Simulation summary

α-cristobalite SiO2(101) with 4.9 single silanols per nm², reaction O-Sn(NMe2)3* + H2O + H2O → O-Sn(NMe2)2(OH)* + HNMe2 + H2O (co-reactant's ligand exchange; following O-H* + Sn(NMe2)4 → O-Sn(NMe2)3* + HNMe2; the grafted Sn is bonded to one O of the surface), 1.63 nm² cell by ωB97M-V//r2SCAN+rVV10 (remark: not checked against measurements) → coadsorption energy of the two molecules prior to reaction (negative when bound) -1.13 eV, overall reaction energy, from separated reactants to separated products -0.17 eV, ΔE_rxn from the separated reactants to the separated products, at the most favourable site found -0.29 eV, reaction energy to the adsorbed product state, referenced to the separated reactants, before desorption -1.56 eV, total desorption energy of the two gaseous products 1.39 eV
Si(110), with one H on each top Si atom, etch step (*Si)(*SiH)SiF2 + HF(g) + H2O(g) → (*Si)SiF3 + *SiH2 + H2O(g) (HF breaking the Si-Si chain bond, with H2O as the proton's relay; once the site has reacted with 1 HF), 1.25 nm² cell by HSE06-D3(BJ)//r2SCAN+rVV10 with a CCSD(T) cluster correction (remark: not checked against measurements) → coadsorption energy E_coads of both reactant molecules (negative = bound) -0.68 eV, energy of the separated products relative to the separated reactants -0.64 eV, E(adsorbed products) − E(separated reactants) -0.84 eV, energy required to desorb the volatile reaction product 0.21 eV
a-Si₃N₄ with 4.3 NH₂/nm² and 4.3 NH/nm², etch step (*N)2SiF2 + HF(g) + H2O(g) → (*N)SiF3 + *NH + H2O(g) (HF breaking the Si-N back bond, with H2O as the proton's relay; once the site has reacted with 1 HF), 1.16 nm² slab cell, reaction at the Si with starting bonds of 1.59 and 1.61 Å to F and 1.73 and 1.75 Å to N, of which the 1.73 Å one is cleaved by rev-vdW-DF2//r2SCAN+rVV10 (remark: not checked against measurements; one patch of a glass that a learned potential made; one site of one small amorphous model; the surface is metastable, as it has a lower form) → coadsorption energy E_coads of both reactant molecules (negative = bound) -1.07 eV, overall reaction energy at the best site identified (reactants and products both separated) -1.25 eV